Calculated properties

crystal	symmetry	system	theory	remark	surface energy [J/m²]
tetragonal In8Ag	No. 139	(100)-oriented surface, 14.7 Å film	r2SCAN+rVV10	doubtful: it includes the strain energy of another functional's geometry	0.6
monoclinic Cu5Ni	No. 12	(100)-oriented surface, 7.5 Å film	MACE-MPA-0 (machine-learned potential)	-	1.6
tetragonal ZnNi5Sc4	No. 123	(110)-oriented surface, 6.6 Å film	PET-OMat-S (machine-learned potential)	-	1.3
trigonal Al2CuNiCo	No. 156	(11-20)-oriented surface, 7.8 Å film	mBEEF	doubtful: it includes the strain energy of another functional's geometry	1.7
trigonal InCu2LaO4	No. 164	(11-20)-oriented surface, 9.0 Å film	HSE12s+SOC	doubtful: it includes the strain energy of another functional's geometry	0.6
TaZn8	I4/mmm	(100) surface, 16.3 Å film	r2SCAN meta-GGA	-	0.9
monoclinic Y6CSe5	No. 12	(010)-oriented surface, 5.9 Å film	r2SCAN+SOC	doubtful: it includes the strain energy of another functional's geometry	0.9
monoclinic ZnCd3S3Se	No. 8	(010)-oriented surface, 6.1 Å film	SevenNet-l3i5+D3(BJ) (machine-learned potential)	-	0.5
trigonal Al2WTi3C2	No. 156	(11-20)-oriented surface, 4.5 Å film	HSE06 hybrid DFT	doubtful: it includes the strain energy of another functional's geometry	2.8
corundum-type indium sesquioxide	No. 167	(0001)-oriented surface, 7.3 Å film	WC	-	1.2
trigonal AgPt2Mg6	No. 164	(10-11)-oriented surface, 10.8 Å film	SevenNet-0 (machine-learned potential)	-	0.6
InAlAsSb	Pmn21	(100) surface, 19.5 Å film	DFT (PBEsol)	-	0.5
orthorhombic AlAsO4 (aluminium arsenate)	No. 65	(100)-oriented surface, 9.0 Å film	DFT (PBEsol)	-	2.3
tetragonal V2La3N6	No. 139	(101)-oriented surface, 7.6 Å film	r2SCAN+SOC	doubtful: it includes the strain energy of another functional's geometry	1.3
tetragonal PtRh4Ta5	No. 123	(110)-oriented surface, 8.0 Å film	r2SCAN+D3(BJ)+SOC	doubtful: it includes the strain energy of another functional's geometry	3.3
monoclinic AlGaIn2Se6	No. 15	(010)-oriented surface, 8.2 Å film	DFT (PBEsol)	-	0.2